Calculations on AcTiGe₃ (101̄0) [P6₃/mmc] with r2SCAN yield a work function Φ of 3.77 eV.

Calculations on Hf₂Zr₄AgHg (112) [Pmmm] with r2SCAN+rVV10 yield a work function Φ of 3.77 eV.

With r2SCAN, we obtain for the (001) surface of Zr2GeSiSe2 [P-4m2] a work function Φ of 4.82 eV.

Calculations on OsIr₂ (010) [Cmcm] with r2SCAN+rVV10 yield a work function Φ of 5.49 eV.